Computed values

Task: estimate the DFT (r2SCAN) result for ScTi6Sn4 (space group R-3m).
Answer: elastic constant (C11) 180 GPa, elastic constant (C12) 56.2 GPa, elastic constant (C13) 55.9 GPa, elastic constant (C33) 228 GPa, elastic constant (C44) 38.2 GPa and elastic constant (C14) -14.4 GPa

Q: What does DFT (r2SCAN) give for Ir5RhTa6 (space group No. 71)?
A: The nearest neighbours (Ta–Ir) is 2.78 Å and the nearest neighbours (Ta–Rh) is 2.79 Å.